NbTa5N6 (space group P-6, #174), neutral vacant Ta site (site 3 of 4), cell size N_atoms = 36; GGA-PBE; density of states within about 0.4 eV of the Fermi level 0.196 states/eV per atom
VMoSeTe3 (space group P3m1, #156), neutral vacant vanadium site, 24 atoms per supercell, pure elements as reference; LDA (remark: doubtful: it includes the strain energy of another functional's geometry); formation energy 2.0 eV
beta-V2Mn2O7(110) (space group C2/m, #12), 10.2 Å thick; PBE+U; net magnetic moment 0.9 μB per atom
Cd3S2Se (space group Cm, #8); SevenNet-l3i5 (machine-learned potential); formation energy -0.6 eV per atom
MoNbSe4 (space group P-6m2, #187); rev-vdW-DF2; lattice constant a 3.376 Å; lattice constant c 12.88 Å
ScYN2 (space group C2/m, #12), neutral Y interstitial, 32 atoms per supercell, pure elements as reference; GGA-PBE; formation energy 6.1 eV
Nb2Se3(010) (space group P21/m, #11), 5.2 Å thick; PET-OMAD-S (machine-learned potential); surface energy 0.9 J/m²
zinc blende CdS(110) (space group F-43m, #216), 12.4 Å thick; PBE+D3; computed smallest direct gap 1.683 eV [experiment: bulk CdS (sphalerite, F-43m): band gap 2.42 eV (298 K)]
TiAl3O6 (space group R3), neutral Al vacancy (site 3 of 3), 40-atom cell; GGA-PBEsol; mean outward shift of the defect site's first shell of neighbours 0.158 Å; largest shift of a host atom 0.254 Å
Ni3Co(0001) (space group P63/mmc, #194), 4.0 Å thick; LDA (remark: doubtful: it includes the strain energy of another functional's geometry); surface energy 2.5 J/m²
brookite TiO2 (space group Pbca), Sb substituting for Ti, 1 in 16; r²SCAN (remark: doubtful: the moment doesn't fit the electron count, so bands are partly filled on this k-mesh); net spin moment of the cell 0.598 μB; largest spin moment on one atom 0.056 μB
NaC(110) (space group I41/acd, #142), 7.2 Å thick; PET-OMat-S (machine-learned potential); surface energy 0.4 J/m²
Ba3LaAs2 (space group Immm); GGA-PBEsol; volume 33 Å³ per atom
sudburyite (PdSb) (space group P63/mmc, #194), (10-10) surface plane, 10.5 Å thick; LDA; mean distance to the nearest neighbour 2.665 Å; distance between the film's outermost nuclei 8.998 Å; shortest distance between two atoms 2.649 Å
BaZrGe2 (space group Pmn21), (100) surface, 7.8 Å film; LDA; density of states within about 0.2 eV of the Fermi level 0.505 states/eV per atom
Ga2Ta3(100) (space group P4/mbm, #127), 6.9 Å thick; GGA-PBEsol; surface energy 2.9 J/m²
delta-SnAu(10-10) (space group P63/mmc, #194), 11.3 Å thick; SevenNet-l3i5 (machine-learned potential); surface energy 0.3 J/m²
AlGa3N4 (space group C2/m, #12); GGA-PBE; mean distance from Ga to its 6 nearest neighbours 2.123 Å
CdZn3O4 (space group Pm-3m, #221); SevenNet-l3i5 (machine-learned potential); elastic Debye temperature 418.8 K
HfZrTi2O8 (space group I-4m2); GGA-PBE; static dielectric constant 27
TaNb5C2N4 (space group Cm); GGA-PBEsol; density of states within about 0.4 eV of the Fermi level 0.256 states/eV per atom
Al, film with its surfaces parallel to the (10-10) planes, ~7 Å thick; RPBE; density of states within about 0.2 eV of the Fermi level 0.445 states/eV per atom
SnSSe(110) (space group I41md, #109), 10.6 Å thick; HSE; ionization potential 6.3 eV
Sc2InN3 (space group C2/m); GGA-PBE; computed band gap 1.1 eV